DFT results

reaction Mo((CH3)3CN)2Cl2(g) + 1/2 O2(g) → Mo(s) + 2 CH3C(CH3)NH(g) + 1/2 C2H4(g) + CO(g) + 2 HCl(g) by ωB97M-V with measured sublimation enthalpies (remark: this method missed its lab check) → reaction enthalpy ΔH at T = 298 K 0.15 eV
the reaction MoH2Cp2(g) + 2 SiHCl3(g) + 2 H2(g) → MoSi2(s) + 2 CpH(g) + 6 HCl(g) by ωB97M-V with measured sublimation enthalpies and rev-vdW-DF2's formation energy of the solid (remark: this method missed its lab check) → reaction enthalpy ΔH at T = 298 K 2.78 eV
reaction CoH(PF3)4(g) + SiH3N(CH3)2(g) → CoSi(s) + 4 PF3(g) + CH3NCH2(g) + 5/2 H2(g) by ωB97M-V with measured sublimation enthalpies and rev-vdW-DF2's formation energy of the solid (remark: this method missed its lab check) → reaction enthalpy ΔH at T = 298 K 0.86 eV
reaction TaCl5(g) + 9/2 SiH3N(CH3)2(g) → TaSi2(s) + 9/2 CH3NCH2(g) + 5/2 SiCl2(g) + 9 H2(g) by ωB97M(2) with measured sublimation enthalpies and rev-vdW-DF2's formation energy of the solid (remark: the same calculation in ωB97M-V missed its lab check) → reaction enthalpy ΔH at T = 298 K 8.16 eV
reaction Ru(tmm)(CO)3(g) + SiH4(g) → RuSi(s) + 2 C2H4(g) + 3 CO(g) + H2(g), tmm: trimethylenemethane by ωB97M(2) with measured sublimation enthalpies and rev-vdW-DF2's formation energy of the solid (remark: the same calculation in ωB97M-V missed its lab check) → reaction enthalpy ΔH at T = 298 K 0.74 eV
reaction Ru(PhEt)(chd)(g) + 11 O2(g) → Ru(s) + C6H6(g) + 8 CO2(g) + 6 H2O(g), PhEt: ethylbenzene, chd: 1,3-cyclohexadiene by ωB97M(2) with measured sublimation enthalpies (remark: the same calculation in ωB97M-V missed its lab check) → reaction enthalpy ΔH at T = 298 K -47.47 eV
reaction Ti(N(CH3)2)4(g) + 1/2 [AlCl3]2(g) + 3/2 H2(g) → TiAl(s) + 2 HN(CH3)2(g) + 2 CH3NCH2(g) + 3 HCl(g) by ωB97M(2) with measured sublimation enthalpies and rev-vdW-DF2's formation energy of the solid (remark: the same calculation in ωB97M-V missed its lab check) → reaction enthalpy ΔH at T = 298 K 6.58 eV
the reaction Rh(C2H4)2(acac)(g) + 43/4 O2(g) → Rh(s) + 7 CO2(g) + 2 CO(g) + 15/2 H2O(g), acac: acetylacetonate by ωB97M-V with measured sublimation enthalpies (remark: this method missed its lab check) → reaction enthalpy ΔH at T = 298 K -46.18 eV
the reaction Ni(dmap)2(g) + SiH3N(CH3)2(g) → NiSi(s) + 2 CH3N(CH3)CH2C(CH3)O(g) + CH3NCH2(g) + 3 H2(g), dmap: 1-dimethylamino-2-propoxide by CCSD(T) with measured sublimation enthalpies and rev-vdW-DF2's formation energy of the solid → reaction enthalpy ΔH at T = 298 K 1.52 eV
reaction Ir(C2H4)2(acac)(g) + 1/6 Zn(C2H5)2(g) → Ir(s) + 1/6 Zn(g) + 2 C2H4(g) + 11/6 C2H2(g) + 2 CO(g) + 5/2 H2(g), acac: acetylacetonate by ωB97M-V with measured sublimation enthalpies (remark: this method missed its lab check) → reaction enthalpy ΔH at T = 298 K 6.01 eV
reaction 2 Al(CH3CH(CH2)CH3)3(g) + RhCp(CO)2(g) → RhAl(s) + AlCp(g) + 6 CH3C(CH2)CH3(g) + 2 CO(g) + 3 H2(g) by ωB97M-V with measured sublimation enthalpies and rev-vdW-DF2's formation energy of the solid (remark: this method missed its lab check) → reaction enthalpy ΔH at T = 298 K 2.87 eV
reaction 2 Ni(Me-amd)2(g) + 1/2 Si2H6(g) → Ni2Si(s) + 4 CH3CHNCH3(g) + 4 HCN(g) + 7/2 H2(g), Me-amd: N,N'-dimethylacetamidinate by CCSD(T) with measured sublimation enthalpies and rev-vdW-DF2's formation energy of the solid → reaction enthalpy ΔH at T = 298 K 2.38 eV